DFT results

Task: estimate the r2SCAN result for CaNiF6 [R-3] (+4.5% strain applied along the [1-100] axis) (remark: without LO-TO splitting).
Answer: ω_max(Γ) 643 cm^-1

Q: What does PBEsol give for BAl3Sb4 [R3m] (remark: without LO-TO splitting)?
A: The ω_max(Γ) is 543 cm^-1.

Task: estimate the LDA result for CuNbF6 [Fm-3m] (remark: without LO-TO splitting).
Answer: ω_max(Γ) 662 cm^-1

Task: estimate the HSE12 result for VWRhAu [Pmmm] (remark: without LO-TO splitting).
Answer: ω_max(Γ) 246 cm^-1

Task: estimate the r2SCAN result for Ge2SnN4 [R3m] (remark: without LO-TO splitting).
Answer: ω_max(Γ) 871 cm^-1

Q: What does r2SCAN give for BaAuZn2 [R-3m] (remark: without LO-TO splitting)?
A: The ω_max(Γ) is 160 cm^-1.

Task: estimate the r2SCAN result for PdNiGe [P4/nmm] (+1.5% strain applied along the [110] axis) (remark: without LO-TO splitting).
Answer: ω_max(Γ) 293 cm^-1

Q: What does r2SCAN give for KScO2 [P6_3/mmc] (constrained to the KLuO2 lattice) (remark: without LO-TO splitting)?
A: The ω_max(Γ) is 552 cm^-1.

Q: What does r2SCAN+rVV10 give for Hf3Ti2SSe9 [P3m1] (remark: without LO-TO splitting)?
A: The ω_max(Γ) is 316 cm^-1.

Q: What does PET-OMat-S (machine-learned potential) give for AsTe2 [C2/m] (+4.5% [001]/[010] shear strain) (remark: without LO-TO splitting)?
A: The ω_max(Γ) is 207 cm^-1.

Measurements on MgWO4 (wolframite, P2/c) find a highest zone-centre phonon of 916.8 cm⁻¹ (298 K, highest Raman-active mode, Ag; infrared modes not listed, Raman spectroscopy).
Q: What does PBEsol give for MgWO4 (magnesium tungstate) [Cmcm] (remark: without LO-TO splitting)?
A: The ω_max(Γ) is 975 cm^-1.

Q: What does HSE06 give for V5Mo2 [I4/mmm] (on the lattice of Ta5Mo2) (remark: without LO-TO splitting)?
A: The ω_max(Γ) is 204 cm^-1.